{"formula": "[Cr(H3SiO4)2(H2O)4]⁺(aq)", "case": "octahedral, quartet, ligand bound by 2 O, protonated at O ×6; ligand, in any protonation state: silicate", "xc": "ωB97M-V/SMD//B3LYP-D4 with no outer waters", "min. WBO(Cr–O_L)": 0.54, "highest Wiberg bond order from Cr to the ligand's O": 0.56, "lowest Cr–O(H2O) WBI": 0.26, "WBI_max(Cr–OH₂)": 0.33}